CuMnSe2 in I-42d, (110) surface by r²SCAN → E_vac − E_F 5.78 eV
TaNb2B6 in P6/mmm, (30-32) surface by r²SCAN → E_vac − E_F 4.28 eV
W5Si6 in I4/mmm, (001) surface by r²SCAN → E_vac − E_F 4.28 eV
ZnAl2Ge3Te3 in C2/m, (001) surface by r²SCAN → E_vac − E_F 5.28 eV
Ga4Ti7O16 in R-3m, (0001) surface by r²SCAN → E_vac − E_F 4.74 eV
CaNiSi2 in Cmcm, (111) surface, spin polarization neglected by r²SCAN → E_vac − E_F 4.14 eV
Y5Rh4 in Pnma, (120) surface by r²SCAN → E_vac − E_F 3.17 eV
Zr6ON2 in Pnnm, (213) surface by r²SCAN → E_vac − E_F 3.15 eV
SrIr3Ge3 in I4/mmm, (001) surface by r²SCAN → E_vac − E_F 4.78 eV
A15 Nb3Ge in Pm-3n, (221) surface by r²SCAN → E_vac − E_F 3.81 eV
Nb4CoGa in P4/mcc, (211) surface, spin polarization neglected by r²SCAN → E_vac − E_F 4.34 eV
RbGd2H2S2 in P6_3/mmc, (0001) surface by r²SCAN → E_vac − E_F 1.82 eV